Simulation summary

At the DFT-r2SCAN level, the CaLaAl3O7(100) surface in P21 (Ca-terminated, with a half layer of La and 2 O beneath, from the bulk band edges) shows an ionization energy of 3.59 eV.
At the DFT-HSE06 level, the K2RuCl6(11-1) surface in C2/m (KCl2-terminated, with Cl beneath, from the bulk band edges) shows an ionization energy of 6.91 eV.
At the r2SCAN+rVV10 level, the ordered SiSe1.5S0.5(20-1) surface in Cm (Se-terminated, with S beneath, from the bulk band edges) shows an ionization energy of 5.96 eV.
According to DFT-HSE06, the Y2S3(100) surface in Pnma (S-terminated, with Y and S beneath, from the bulk band edges) has an ionization energy of 6.07 eV.
According to DFT-HSE06, the double perovskite Sr2YSbO6(10-1) surface (O-terminated, with O and O beneath, from the bulk band edges) has an ionization energy of 7.11 eV.
According to DFT-HSE06, the (10-10) surface of KAs4O6(N3) in P6/mmm (ending in half a plane of O over 2 As, from the bulk band edges) has an ionization energy of 5.53 eV.
According to r2SCAN+U, the Sc3VO6(10-11) surface in R-3 (terminated by a half layer of V, with O beneath, from the bulk band edges) has an ionization energy of 4.59 eV.
At the DFT-HSE06 level, the (010) surface of Y2Ti2O7 in C2/m (ending in Y over 2 O, from the bulk band edges) shows an ionization energy of 6.62 eV.
According to DFT-r2SCAN, the L21 Fe2CrSi(110) surface (Fe2CrSi-terminated, with Fe2CrSi beneath, from the bulk band edges) has an ionization energy of 4.89 eV.
According to r2SCAN+rVV10, the SrSn2Se3(001) surface in Immm (terminated by a half layer of SrSe, with SnSe beneath, from the bulk band edges) has an ionization energy of 2.93 eV.
At the r2SCAN+U level, the (0001) surface of Ba5Mn3O12F in P63/m (ending in half a plane of Ba over 3 O, from the bulk band edges) shows an ionization energy of 4.36 eV.
At the r2SCAN+rVV10 level, the C14H18O12S2Zn(10-1) surface in P-1 (terminated by O (out of CH2O2S), with H2O (out of H4O), 2 H (out of H4O), CH2OS (out of CH2O2S) and C beneath, from the bulk band edges) shows an ionization energy of 6.72 eV.
At the DFT-r2SCAN level, the ordered Cd0.25Zn0.75Se(110) surface in P-43m (Se-terminated, with 2 Zn beneath, from the bulk band edges) shows an ionization energy of 6.00 eV.
At the DFT-r2SCAN level, the (100) surface of SrCaSn2O6 in Pmn21 (ending in 2 O over 2 Sn, from the bulk band edges) shows an ionization energy of 6.47 eV.
According to DFT-HSE06, the BaLaBi2S6(010) surface in P21/c (terminated by 2 S, with LaBi beneath, from the bulk band edges) has an ionization energy of 5.27 eV.
At the DFT-r2SCAN level, the La2MgO4(101) surface in I4/mmm (terminated by a half layer of MgO, with O beneath, from the bulk band edges) shows an ionization energy of 5.06 eV.
At the r2SCAN+rVV10 level, the BaLaAgS3(011) surface in Cmcm (Ag-terminated, with S beneath, from the bulk band edges) shows an ionization energy of 5.73 eV.
At the DFT-r2SCAN level, the SrRuO3(100) surface in Cm (terminated by 2 O, with Ru beneath, from the bulk band edges) shows an ionization energy of 4.93 eV.
According to DFT-r2SCAN, the CuAu-ordered GaAs0.5P0.5(100) surface in P-4m2 (GaP-terminated, with GaAs beneath, from the bulk band edges) has an ionization energy of 5.28 eV.
At the DFT-r2SCAN level, the stannite-type CuZn2InS4(110) surface (S-terminated, with 2 Zn beneath, from the bulk band edges) shows an ionization energy of 5.59 eV.
At the DFT-HSE06 level, the K6Co2O5(110) surface in P42/mnm (K-terminated, with K6Co2O6 beneath, from the bulk band edges) shows an ionization energy of 2.67 eV.
According to DFT-r2SCAN, the ScRhZn4(110) surface in F-43m (ScRhZn2-terminated, with 2 Zn beneath, from the bulk band edges) has an ionization energy of 3.71 eV.
According to DFT-r2SCAN, the BaWO4-II(100) surface (O-terminated, with 2 O beneath, from the bulk band edges) has an ionization energy of 6.61 eV.
At the DFT-r2SCAN level, the Ca4PNSe(001) surface in Cmcm (terminated by a half layer of Ca, with Ca2PNSe beneath, from the bulk band edges) shows an ionization energy of 2.00 eV.